Crystal; System; Functional; Remark; Lower limit of log10 r_uptake(Mo(110)) − log10 r_uptake(TiO2) at 550 °C; Upper limit of the common logarithm of the uptake rate on Mo(110) divided by that on TiO2, 550 °C
clean molybdenum (110) versus OH-terminated amorphous TiO2 (4.1 OH/nm²); "initial uptake of MoCl5 after the inhibitor butanal (100 Pa; a layer with a one-molecule gap in each cell wherever it stays), partial pressure of the precursor: 10 Pa"; transition-state theory on r²SCAN+rVV10 (no better than guessing on published processes); "this method missed its lab check on sticking probabilities; first steps on ideal surfaces, not a film's selectivity; one patch of a glass that a learned potential made; the limits are for a further step that takes 1 s or no time; this approach missed its lab check on selectivity; uptake on Mo(110) is rough; uptake on TiO2 is rough"; -1.0; 0.4